crystal & symmetry & system & theory & result \\
\hline
ScNdSb & I4/mmm & - & r2SCAN & near-Fermi-level density of states (DOS, window half-width ≈ 0.2 eV) 1.132 states/eV per atom; spin polarisation near the Fermi level 81.81 %; largest on-site spin moment 3.221 μ_B \\
MoPt4 & I4/m & +1.2% biaxial strain in the (001) plane & PET-MAD-S 1.6 (machine-learned potential) & atomic volume 15.4 Å³ per atom \\
Pb$_2$CaBr$_6$ & R$\bar{3}$m & - & rVV10 & orientationally averaged effective hole mass (harmonic average) 0.805 m0; isotropic shear modulus μ (Hill approximation) 8.16 GPa; Hill Young's modulus E$_H$ 21.35 GPa; single-crystal elastic constant C11 34.83 GPa; single-crystal elastic constant C12 12.85 GPa \\
Al$_4$CoU & P$\bar{6}$2m & - & PBEsol & near-Fermi-level density of states (DOS, window half-width ≈ 0.4 eV) 1.158 states/eV per atom; spin polarisation near the Fermi level 44.92 %; largest on-site spin moment 1.383 μ_B \\